Simulation summary

1. Ag7Al [I4/mmm]: EAM (force field) C44 45.06 GPa, ν (Hill average) 0.363, polycrystalline longitudinal elastic wave velocity v_l 3.825 km/s, isotropic aggregate V_S 1.771 km/s, Debye temperature from elastic wave velocities 231.1 K
2. Cu2In2Pb3 [P2/m]: DFT-PBEsol electronic density of states near the Fermi level (within about 0.4 eV) 0.402 states/eV per atom
3. (11-20) GeRh2SiZn4 surface [P-6m2], 4.1 Å film: DFT (r2SCAN) mean distance to the closest neighbouring atom 2.400 Å, film thickness t from the outermost nuclear positions 2.659 Å, minimum distance between any two atoms 2.259 Å
4. Ge4Si5Sn3 [Cm], neutral vacancy on the germanium sublattice (V_{Ge}) (site 3 of 4), 24-atom cell: DFT (LDA) electronic density of states near the Fermi level (within about 0.4 eV) 0.205 states/eV per atom